Formula & System & Theory & Remark & BDE(0 K) [eV] \\
\hline
the gas-phase dissociation c-C5F10 → C5F9 (SMILES F[C]1C(F)(F)C(F)(F)C(F)(F)C1(F)F) + F & parent molecule: decafluorocyclopentane & ωB97M-V//ωB97X-D3(BJ) & not checked against measurements & 4.77 \\